Calculated properties

crystal, system, method, remark, potential energy change ΔE_pot from the resting slab and far-off projectile [eV]
rearranged amorphous Si3N4 with NH2 and NH groups, "one impact of a neutral 25 eV O atom, perpendicular impact, aimed 1.12 Å laterally from a N atom 4.2 Å beneath the top and 0.41 Å from a Si atom 5.2 Å beneath the top, 0 K slab, at the instant of greatest force on the projectile", r2SCAN+rVV10 on r2SCAN geometries, "not checked against measurements; one trajectory, not a mean; a learned potential made the glass", 11.35